Calculated properties

Calculations on GeTiCSn in #156 (on the lattice of GeSiCSn) with AM05 yield a Fermi-surface average of vF of 1.907 10⁵ m/s.

With PBE, we obtain for ordered LiTa₀.₅Nb₀.₅O₃ in #148 (+2% biaxial strain in the (0001) plane, other dimensions held) a mean nearest-neighbour (NN) spacing of 2.024 Å, a shortest Ta nearest-neighbour distance of 2.010 Å and a longest Ta–X distance (X = first-shell neighbor) of 2.010 Å.

With LDA, we obtain for manganese niobium silicide (MnNbSi₂) in #4 (remark: doubtful: it includes the strain energy of another functional's geometry) a formation energy per atom of -0.38 eV per atom.

Calculations on Bi₂SbTe₂S in #164 with r2SCAN yield a lattice constant a of 4.636 Å, a c-axis length of 9.550 Å, a mass density of 7.725 g cm⁻³ and a mean nearest-neighbour (NN) spacing of 3.069 Å.

Calculations on Sb3NTe3 in P-62m with LDA (remark: doubtful: it includes the strain energy of another functional's geometry) yield a formation energy per atom of 0.13 eV per atom.

Calculations on CHfSiO6 in P1 with PBEsol yield a direction-averaged hole mass mh (harmonic mean) of 2.780 m_0.

Calculations on lithium chromium vanadium oxide (LiCrVO₅) in #31 with PBE+U yield a formation energy per atom of -2.16 eV per atom.

With HSE06, we obtain for copper zinc oxide (CuZnO₂) in #160 a calculated energy gap of 0.00 eV.